DFT results

[HSE06 + spin-orbit coupling] GaAs/Al₀.₇₅In₀.₂₅As heterostructure on GaAs(110): conduction-band offset (Al0.75In0.25As minus GaAs) = 0.0864 eV, valence-band offset (GaAs minus Al0.75In0.25As) = 0.271 eV, theoretical Eg(GaAs) = 1.30 eV, theoretical Eg(In₀.₂₅Al₀.₇₅As) = 1.66 eV
[r2SCAN+rVV10 with HSE06 band edges] As(0001) (R3̄m) contact to MgGeP₂(101) (I4̄2d), lattice match 2 (remark: this method failed a lab check: a barrier's change between two metals on one substrate): φBn = 1.23 eV, φBp = 0.859 eV
[r2SCAN meta-GGA] LaPtGe2 in Cmcm: average volume per atom = 21.2 Å³/atom
[r2SCAN+rVV10] R-3m CaCN2(11-20) on F-43m CdS(110): work per unit area to separate the interface into two free surfaces = 0.841 J/m², closest atomic contact across the interface = 2.34 Å, interface dipole Δ = -1.55 eV